Computed values

We ran SevenNet-0 (machine-learned potential) on trigonal Pb3S2Se (space group P-3m1) (uniaxially strained by +1.5% along [0001], zero transverse strain) and found that its lowest optical phonon frequency at Γ (imaginary shown as negative) is 30.12 cm^-1.
We ran DFT (PBEsol) on monoclinic LiCaHSiO4 (space group P21) and found that its cell parameter a is 5.303 angstrom, its unit cell dimension b is 6.598 angstrom, its c-axis lattice parameter is 5.335 angstrom, its density is 2.724 g/cm³, its avg. NN distance r_NN is 1.584 angstrom and its β angle of the conventional unit cell is 113.8 deg.
We ran rVV10 on trigonal Hf3TaSe7Te (space group P3m1) (-1.5% uniaxial strain parallel to [0001]) and found that its average volume per atom is 25.3 Å³/atom.
We ran rev-vdW-DF2 on ScInYN3 (space group P-3m1) and found that its calculated band gap is 0.58 eV.
We ran r2SCAN meta-GGA on trigonal TaSiC2 (space group P3m1) (remark: doubtful: it includes the strain energy of another functional's geometry) and found that its formation energy per atom is 0.01 eV per atom.
When Heusler VFe2Al is calculated with MACE-MPA-0 (machine-learned potential), the average volume per atom is 11.7 Å³/atom.
When rhombohedral In3AlP4 (space group R3m) (+1% equibiaxial strain in (0001)) is calculated with PET-OMAD-S (machine-learned potential), the average volume per atom is 24.4 Å³/atom.
When an atomically thin sheet of vanadium diselenide (lattice parameters set to NbSe2 values) is calculated with DFT (PBEsol), the avg. NN distance r_NN is 2.515 angstrom, the thickness between the outermost atoms is 3.118 angstrom and the average distance from the V site to its 6 nearest neighbors is 2.515 angstrom.